- Cs2HfCl5I (I4mm): PBEsol second-order elastic constant C33 14.87 GPa, second-order elastic constant C44 7.01 GPa, highest zone-center phonon frequency of the computed cell 315.8 cm-1, isotropic Poisson ratio (VRH) 0.264, polycrystalline longitudinal elastic wave velocity v_l 2.110 km/s, transverse sound velocity v_t of the polycrystalline aggregate 1.195 km/s
- Rh3Sn (Fmmm): PBEsol (remark: doubtful: it relaxed to a cell whose proportions differ from the given one's by over 8%) second-order elastic constant C33 330.6 GPa, second-order elastic constant C44 113.3 GPa, isotropic Poisson ratio (VRH) 0.327, polycrystalline longitudinal elastic wave velocity v_l 5.451 km/s, transverse sound velocity v_t of the polycrystalline aggregate 2.767 km/s, elastic-constant Debye temperature T_D 375.4 K
- AgHg2AlTe4 (I-42m, tetragonal): GAM second-order elastic constant C33 38.76 GPa, second-order elastic constant C44 17.78 GPa, isotropic Poisson ratio (VRH) 0.307
- Sc3AuAl2 (P4/mmm, tetragonal): r2SCAN second-order elastic constant C33 117.2 GPa, second-order elastic constant C44 72.49 GPa, isotropic Poisson ratio (VRH) 0.294, polycrystalline longitudinal elastic wave velocity v_l 5.183 km/s, transverse sound velocity v_t of the polycrystalline aggregate 2.797 km/s, elastic-constant Debye temperature T_D 346.3 K